According to EAM (force field), Au₃Cu₃Pd₂ (space group P2/m) (remark: without LO-TO splitting) has a top zone-centre optical mode of 208 cm^-1.
According to MACE-MPA-0+D3(BJ) (machine-learned potential), Al₈As₇Sb (space group R3) (remark: without LO-TO splitting) has a top zone-centre optical mode of 323 cm^-1.
According to PBEsol, NbLiS₂ (space group P6̄m2) (remark: without LO-TO splitting) has a top zone-centre optical mode of 407 cm^-1.
According to EAM (force field), Cu₂Ta₃ (space group I4/mmm) (remark: without LO-TO splitting) has a top zone-centre optical mode of 194 cm^-1.
At the PET-OMat-S (machine-learned potential) level, Ta₅C₃As₂ (space group R3̄m) (remark: without LO-TO splitting) shows a top zone-centre optical mode of 642 cm^-1.
At the optB88-vdW level, ZnNaP (space group P6̄m2) (remark: without LO-TO splitting) shows a top zone-centre optical mode of 342 cm^-1.
At the r2SCAN level, Al₃Np (space group Pm3̄m) (+3% uniaxial strain along [110]) (remark: not the ground state; doubtful; without LO-TO splitting) shows a top zone-centre optical mode of 271 cm^-1.
At the MACE-MPA-0 (machine-learned potential) level, Y2HfN2S2 (space group I4/mmm) (remark: without LO-TO splitting) shows a top zone-centre optical mode of 672 cm^-1.